Calculated properties

* gaseous RuOBr3, name: tribromooxoruthenium: ωB97X-D3(BJ) minimum Hirshfeld atomic spin population ρ_s(Br) 0.02, highest Br Hirshfeld spin population 0.08
* gaseous SnMeBr3⁺, doublet, cation of: tribromo(methyl)tin: ωB97X-D3(BJ) minimum Hirshfeld atomic spin population ρ_s(Br) 0.00, highest Br Hirshfeld spin population 0.50